Ba1 Ge1 Hg1 (P63/mmc) was studied in PBEsol+D3(BJ) (remark: doubtful), where its electronic DOS in a window of about ±0.2 eV centered on the Fermi energy equals 0.203 states/eV per atom. Within r²SCAN, YPd2Al (P63/mmc) is found to have an electronic DOS in a window of about ±0.2 eV centered on the Fermi energy of 0.548 states/eV per atom. B1 Hf3 N2 (Immm) was studied in PBEsol, where its electronic DOS in a window of about ±0.2 eV centered on the Fermi energy equals 0.236 states/eV per atom, its GH equals 179.3 GPa, its VRH-averaged elastic modulus E equals 434.0 GPa, its Poisson's ratio (Hill) equals 0.210, its polycrystalline longitudinal elastic wave velocity vl equals 6.087 km s⁻¹ and its S-wave velocity of the polycrystalline material equals 3.688 km s⁻¹. Au1 La4 Pt3 (Pmm2) was studied in HSE06, where its electronic DOS in a window of about ±0.2 eV centered on the Fermi energy equals 0.610 states/eV per atom.